Calculations on an unsaturated bond on a Ga atom bonded to three As atoms, close to the interface of HfO2 on GaAs(110) (1.0 Å into the GaAs from interface 1, the upper (110) face of GaAs against HfO2, total charge +1, reaction: Ga-H + H in a bond of the channel → bare Ga + H2) with HSE06 (remark: one path at one site in one model; the bonds that change differ from those named; not checked against measurements) yield a forward barrier of 0.56 eV, a reverse barrier of 0.78 eV and a reaction energy (final less initial state) of -0.22 eV.
Calculations on V_O near the SiO2/Si0.75Ge0.25(001) interface, Si0.75Ge0.25 strained to Si (2.0 Å into the amorphous SiO2 from interface 1, total charge 0, reaction: Si-Si + NH3 → Si-NH2 + H-Si) with HSE06 (remark: one path at one site in one model; an end point may not be fully relaxed; more than one step, with one saddle converged; not checked against measurements) yield a forward barrier of 0.88 eV.
With HISS, we obtain for an interface-adjacent O vacancy for o-HfO2(100) on a-SiO2 (5.8 Å into the orthorhombic HfO2 from interface 1, total charge 0, reaction: among the atoms of the O vacancy + H2, a step that breaks Hf-H and forms Hf-H and Hf-H) (remark: one path at one site in one model; a more direct path may be much lower; the start was held apart, and is no minimum; a doubtful saddle; no saddle lies above both ends; not checked against measurements) a forward barrier of 0.00 eV.
With LC-ωPBE, we obtain for a C dangling bond (backed by three Si, a C adatom over a second-layer C) near the interface of SiO2 on the polar faces of 4H-SiC (model 2) (0.5 Å into the amorphous SiO2 from interface 1, the Si face, (0001), of 4H-SiC against SiO2, total charge 0, reaction: C• + H2 → C-H + H) (remark: one path at one site in one model; the released atom ends up bonded, not free; the same calculation in HSE06 missed its lab check) a forward barrier of 0.34 eV, a reverse barrier of 3.32 eV and a reaction energy (final less initial state) of -2.98 eV.
Calculations on a Ge dangling bond backed by two Si and one Ge near the interface of SiO2 on relaxed Si0.25Ge0.75(001) (1.4 Å into the Si0.25Ge0.75 from interface 1, total charge 0, reaction: Ge• + NH3 → Ge-NH2 + H) with HISS (remark: one path at one site in one model; the bonds that change differ from those named; the released atom ends up bonded, not free; an end point may not be fully relaxed; the path dips below its start; not checked against measurements) yield a forward barrier of 1.69 eV.
Calculations on an N dangling bond bonded to three Ga, close to the interface of SiO2 on polar Al0.25Ga0.75N faces (0.9 Å into the Al0.25Ga0.75N from interface 2, the N face, (000-1), of Al0.25Ga0.75N against SiO2, total charge 0, reaction: N-H → bare N + H on a nearby anion) with RPBE (remark: one path at one site in one model; not checked against measurements) yield a forward barrier of 1.02 eV, a reverse barrier of 0.29 eV and a reaction energy (final less initial state) of 0.73 eV.
With LC-ωPBE, we obtain for a dangling bond of N3≡Ga• type near the SiO2 interface with both polar faces of GaN (0.7 Å into the GaN from interface 1, the Ga face, (0001), of GaN against SiO2, total charge 0, reaction: among the atoms of Ga• + H2S, a step that breaks Ga-O, Ga-O and S-H and forms Ga-H and Ga-S) (remark: one path at one site in one model; a more direct path may be much lower; the top is that of the reactants' approach, before the bond breaks; more than one step, with one saddle converged; not checked against measurements) a forward barrier of 0.61 eV and a reverse barrier of 1.96 eV.
Calculations on oxygen vacancy near the a-Al2O3/a-SiO2 interface (6.1 Å into the amorphous SiO2 from interface 1, total charge 0, reaction: among the atoms of Si-Si + a free H atom, a step that forms Si-H) with HISS (remark: one path at one site in one model; a more direct path may be much lower; not checked against measurements) yield a forward barrier of 0.07 eV and a reverse barrier of 3.62 eV.
Calculations on an As• site back-bonded to two Ga and one As, near the interface of Al2O3 grown on As-terminated GaAs(001) (1.6 Å into the GaAs from interface 2, the lower As-terminated (001) face of GaAs against Al2O3, total charge 0, reaction: As-H + H′2 → As-H′ + HH′) with HISS (remark: one path at one site in one model; an end point may not be fully relaxed; more than one step, with one saddle converged; the path dips below its start; not checked against measurements) yield a forward barrier of 1.00 eV.
Calculations on a regular Si-O bond near the interface of Al2O3 on Si(001) (0.0 Å into the Si from interface 1, the upper (001) face of Si against Al2O3, total charge 0, reaction: Si-O + HF → Si-F + H-O) with RPBE (remark: one path at one site in one model; not checked against measurements) yield a forward barrier of 2.17 eV, a reverse barrier of 0.83 eV and a reaction energy (final less initial state) of 1.35 eV.
Calculations on a Ga dangling bond (backed by three N) near the interface of Al2O3 on Al0.25Ga0.75N(0001) (0.9 Å into the Al0.25Ga0.75N from interface 1, the Ga face, (0001), of Al0.25Ga0.75N against Al2O3, total charge 0, reaction: among the atoms of Ga-F + H2O, a step that breaks Ga-F, O-Al, Al-F and O-H and forms O-H, Al-O and Al-F) with HSE06 (remark: one path at one site in one model; a more direct path may be much lower; the reactants have a lower arrangement; not checked against measurements) yield a forward barrier of 0.85 eV.
Calculations on a Ge dangling bond backed by two Si and one Ge near the interface of SiO2 on relaxed Si0.5Ge0.5(001) (0.9 Å into the Si0.5Ge0.5 from interface 1, total charge 0, reaction: Ge-H + H2O → Ge-OH + H2) with r2SCAN+rVV10 (remark: one path at one site in one model; not checked against measurements) yield a forward barrier of 2.18 eV, a reverse barrier of 0.87 eV and a reaction energy (final less initial state) of 1.31 eV.
Calculations on an O vacancy near the interface of Al2O3 on 4H-SiC(0001) (0.8 Å into the amorphous Al2O3 from interface 1, the Si face, (0001), of 4H-SiC against Al2O3, total charge +2, reaction: H in the O vacancy + H on a nearby anion → the vacancy + H2) with HSE06 (remark: one path at one site in one model; not checked against measurements) yield a forward barrier of 0.83 eV, a reverse barrier of 0.36 eV and a reaction energy (final less initial state) of 0.47 eV.
With HSE06, we obtain for an N dangling bond (backed by three Si) near the interface of Si3N4 on Si(111) (5.2 Å into the amorphous Si3N4 from interface 1, total charge 0, reaction: N-H → bare N + H on a nearby anion) (remark: one path at one site in one model; not checked against measurements) a forward barrier of 0.80 eV, a reverse barrier of 0.51 eV and a reaction energy (final less initial state) of 0.29 eV.
Calculations on an N dangling bond (backed by two Ga and one Al) near the interface of Si3N4 on the polar faces of Al0.25Ga0.75N (0.8 Å into the Al0.25Ga0.75N from interface 2, the N face, (000-1), of Al0.25Ga0.75N against Si3N4, total charge 0, reaction: N-H + H′2 → N-H′ + HH′) with r²SCAN (remark: one path at one site in one model; more than one step, with one saddle converged; not checked against measurements) yield a forward barrier of 1.78 eV and a reverse barrier of 1.78 eV.
With RPBE, we obtain for an O dangling bond (backed by three Hf) near the interface of amorphous HfO2 on monolayer MoS2 (1.4 Å into the amorphous HfO2 from interface 2, total charge 0, reaction: O-H + H′2 → O-H′ + HH′) (remark: one path at one site in one model; more than one step, with one saddle converged; not checked against measurements) a forward barrier of 0.96 eV and a reverse barrier of 0.96 eV.
With HSE06, we obtain for a Ge dangling bond (backed by three Ge) near the interface of GeO2 on Ge(001) (1.5 Å into the Ge from interface 2, total charge 0, reaction: Ge• + NH3 → Ge-NH2 + H) (remark: one path at one site in one model; the bonds that change differ from those named; the released atom ends up bonded, not free; an end point may not be fully relaxed; may include a change elsewhere in the stack; not checked against measurements) a forward barrier of 1.42 eV, a reverse barrier of 1.12 eV and a reaction energy (final less initial state) of 0.31 eV.
Calculations on a Si dangling bond (backed by three Si, a centre of the Pb family) near the interface of SiO2/Si(001) (0.9 Å into the Si from interface 1, total charge 0, reaction: Si-F + H2O → Si-OH + HF) with r²SCAN (remark: one path at one site in one model; the reactants have a lower arrangement; not checked against measurements) yield a forward barrier of 0.89 eV.
With RPBE, we obtain for an ordinary Si-O bond near the o-phase Hf0.5Zr0.5O2(100)/a-SiO2 interface (0.6 Å into the amorphous SiO2 from interface 1, total charge 0, reaction: Si-O + HCl → Si-Cl + H-O) (remark: one path at one site in one model; not checked against measurements) a forward barrier of 2.93 eV, a reverse barrier of 1.76 eV and a reaction energy (final less initial state) of 1.17 eV.
With RPBE, we obtain for an N dangling bond (backed by three Ga) near the interface of HfO2 on GaN(0001) (1.2 Å into the GaN from interface 2, the N face, (000-1), of GaN against HfO2, total charge 0, reaction: N• + H2 → N-H + H) (remark: one path at one site in one model; the released atom ends up bonded, not free; not checked against measurements) a forward barrier of 0.22 eV.
With HISS, we obtain for a Si dangling bond (backed by three Si) near the interface of HfSiO4 on Si(001) (0.6 Å into the Si from interface 1, the upper (001) face of Si against HfSiO4, total charge 0, reaction: Si-H → bare Si + H on a nearby anion) (remark: one path at one site in one model; the same calculation in HSE06 missed its lab check) a forward barrier of 2.15 eV, a reverse barrier of 0.13 eV and a reaction energy (final less initial state) of 2.02 eV.
With r2SCAN+rVV10, we obtain for As_2O≡Ga• near Al2O3 on cation-terminated In0.5Ga0.5As(001) (0.5 Å into the In0.5Ga0.5As from interface 2, the lower cation-terminated (001) face of In0.5Ga0.5As against Al2O3, total charge 0, reaction: Ga-F + H2O → Ga-OH + HF) (remark: one path at one site in one model; an end point may not be fully relaxed; more than one step, with one saddle converged; the path dips below its start; not checked against measurements) a forward barrier of 0.47 eV.
Calculations on regular Si-O bond near the a-La2O3/a-SiO2 interface (2.7 Å into the amorphous SiO2 from interface 1, total charge 0, reaction: Si-O + NH3 → Si-NH2 + H-O) with r²SCAN (remark: one path at one site in one model; not checked against measurements) yield a forward barrier of 2.65 eV, a reverse barrier of 2.60 eV and a reaction energy (final less initial state) of 0.05 eV.
Calculations on the oxygen vacancy (V_O) close to the interface of ZnO(11-20) with amorphous Al2O3 (3.8 Å into the ZnO from interface 1, total charge 0, reaction: the O vacancy + H2 → 2 H on its cations) with r2SCAN+rVV10 (remark: one path at one site in one model; not checked against measurements) yield a forward barrier of 0.25 eV, a reverse barrier of 1.54 eV and a reaction energy (final less initial state) of -1.29 eV.
With r²SCAN, we obtain for an N dangling bond (backed by two Si) near the interface of Si3N4 on GaN(1-100) (3.1 Å into the amorphous Si3N4 from interface 1, total charge 0, reaction: N• + H2 → N-H + H) (remark: one path at one site in one model; not checked against measurements) a forward barrier of 0.29 eV, a reverse barrier of 0.85 eV and a reaction energy (final less initial state) of -0.55 eV.
Calculations on an ordinary Hf-O bond near the o-phase Hf0.5Zr0.5O2(100)/a-Al2O3 interface (0.0 Å into the amorphous Al2O3 from interface 1, total charge 0, reaction: among the atoms of Hf-O + H2O, a step that breaks Al-O, Al-O, Al-O and O-H and forms Zr-O, Hf-O, Al-O, Al-O, Al-O and O-H) with RPBE (remark: one path at one site in one model; a more direct path may be much lower; not checked against measurements) yield a forward barrier of 1.34 eV and a reverse barrier of 0.97 eV.
Calculations on an intact Ga-O bond near the interface of amorphous SiO2 on (-201) β-Ga2O3 (0.0 Å into the β-Ga2O3 from interface 1, total charge 0, reaction: Ga-O + HCl → Ga-Cl + H-O) with HSE06 (remark: one path at one site in one model; the bonds that change differ from those named; not checked against measurements) yield a forward barrier of 1.39 eV, a reverse barrier of 1.62 eV and a reaction energy (final less initial state) of -0.23 eV.
With r2SCAN+rVV10, we obtain for a Si dangling bond (backed by two Si and one O) near the interface of HfO2 on Si(001) (0.4 Å into the Si from interface 1, the upper (001) face of Si against HfO2, total charge 0, reaction: Si-H + NH3 → Si-NH2 + H2) (remark: one path at one site in one model; not checked against measurements) a forward barrier of 1.47 eV.
Calculations on a vacant oxygen site near the boundary between amorphous Al2O3 and the (-201) face of β-phase Ga2O3 (6.0 Å into the β-Ga2O3 from interface 2, total charge +1, reaction: H in the O vacancy → the vacancy + H on a nearby anion) with r²SCAN (remark: one path at one site in one model; not checked against measurements) yield a forward barrier of 1.82 eV, a reverse barrier of 0.84 eV and a reaction energy (final less initial state) of 0.98 eV.
Calculations on an O vacancy near the interface of amorphous SiO2 on monolayer MoS2 (8.0 Å into the amorphous SiO2 from interface 1, total charge 0, reaction: Si-Si + H2 → Si-H + H-Si) with RPBE (remark: one path at one site in one model; may include a change elsewhere in the stack; not checked against measurements) yield a forward barrier of 1.87 eV, a reverse barrier of 3.10 eV and a reaction energy (final less initial state) of -1.22 eV.
Calculations on an O vacancy near the interface of amorphous HfO2 on monolayer WSe2 (6.3 Å into the amorphous HfO2 from interface 1, total charge 0, reaction: among the atoms of the O vacancy + H2, a step that breaks Hf-O, Hf-O, Hf-O and Hf-H and forms Hf-H and Hf-O) with HSE06+D3(BJ) (remark: one path at one site in one model; a more direct path may be much lower; the start differs between HSE06 and r2SCAN; not checked against measurements) yield a forward barrier of 0.21 eV.